1. Al₃Y₃AgCuCd (P-6): PET-MAD-S 1.6 (machine-learned potential) volume 21.1 Å³/atom
2. Cu₂ZnGeS₂Te₂ (C2), -1.2% (001) biaxial strain: hybrid DFT (HSE06) volume 22.6 Å³/atom